Computed values

Within HSE, the (001) facet of Ga4Au2Sr3 (No. 12) (slab thickness = 16.9 Å) is found to have a calculated bandgap energy of 0.00 eV.
Within GGA-PBEsol, Fe2GeO5 (Cmcm) is found to have a mean atomic volume of 10.8 Å^3/atom.
AgNiCoAl (No. 47) was studied in HSE (remark: doubtful: it relaxed to a cell whose proportions differ from the given one's by over 8%), where its density of states within about 0.4 eV of the Fermi energy equals 0.316 states/eV per atom, its DOS spin polarization near E_F equals -4.83 % and its largest local magnetic moment (spin contribution) equals 1.964 Bohr magnetons.
LaScC (Pmmn) was studied in r2SCAN+D3(BJ)-ATM, where its density of states within about 0.4 eV of the Fermi energy equals 0.808 states/eV per atom.
Within r²SCAN, FeCu2GeSe4 (No. 42) is found to have a density of states within about 0.4 eV of the Fermi energy of 0.116 states/eV per atom and a largest local magnetic moment (spin contribution) of 3.354 Bohr magnetons.
Within vdW-DF2, the (010) facet of LaO2 (No. 2) (slab thickness = 12.7 Å) (remark: doubtful: it includes the strain energy of another functional's geometry) is found to have a surface energy per unit area of 0.84 J/m2.
Neutral boron in an interstitial position (B(i)) in GaFe3Ge2 (No. 191) (36-atom cell, μ_i = μ_i(pure element)) was studied in GGA-PBEsol, where its defect formation energy equals 2.23 eV.
Within PBEsol+DMFT, N substituting for O (site 2 of 2) in Mg2WMoO6 (R3) (1 in 24) is found to have a largest long-lived d-shell local moment in the paramagnetic state of 2.489 Bohr magnetons and a max. instantaneous d moment of 2.745 Bohr magnetons.
Within r²SCAN, the (010) facet of RaS2 (No. 15) (slab thickness = 7.2 Å) is found to have an electron affinity of 1.61 eV.
Within GGA-PBEsol, AlGaCu (No. 129) (remark: without LO-TO splitting) is found to have a maximum zone-center phonon frequency (no LO-TO splitting) of 311 cm⁻¹.
GaNiV (No. 194) was studied in MACE-MPA-0 (machine-learned potential), where its mean atomic volume equals 12.7 Å^3/atom.
The (100) facet of Mo2Sb3 (No. 12) (slab thickness = 11.8 Å) was studied in GGA-PBEsol, where its electron work function equals 4.81 eV.
Within r2SCAN+rVV10, a neutral missing sulfur atom (v(S)) (site 2 of 2) in Mn3K2S4 (No. 13) (36-atom cell, μ_i = μ_i(pure element)) (remark: not the ground state) is found to have a defect formation energy of 3.90 eV.
A thin film exposing the (001) face of NbTi2Ge6 (thickness ≈ 14 Å, indexed as {0001} in the underlying hexagonal cell, Mo substituted for the outermost Ti) was studied in HSE, where its electron work function equals 4.55 eV.
Ni2Pt8RuIrSi8 (No. 6) was studied in PET-OMat-S (machine-learned potential), where its aggregate shear-wave velocity V_S equals 2.292 km/s and its θ_D from the mean sound velocity equals 314.6 K.
A neutral missing molybdenum atom (Va(Mo)) (next to 6 S) in V2Mo2S5Te3 (No. 156) (36 atoms/cell) was studied in r2SCAN+rVV10, where its density of states within about 0.4 eV of the Fermi energy equals 0.384 states/eV per atom, its DOS spin polarization near E_F equals 0.30 %, its total spin magnetic moment of the cell equals 6.096 Bohr magnetons and its largest local magnetic moment (spin contribution) equals 1.145 Bohr magnetons.